First-principles data

1. β-Si3N4 [No. 176], complex of a substitutional B impurity at the Si site and a N vacancy (B_Si–V_N), N site, CN = 3 (Si), d_avg = 1.73 Å, M = 0 μB (q = +2), 1 μB (q = +1): r²SCAN + one-dimensional multiphonon theory with HSE06 coupling (remark: one charge is never the lowest (negative U); the carrier changes its orbital on the way; such values missed their lab check badly, and real capture can be far faster) direct multiphonon hole capture cross-section at 300 K, charge state +1 7e-23 cm²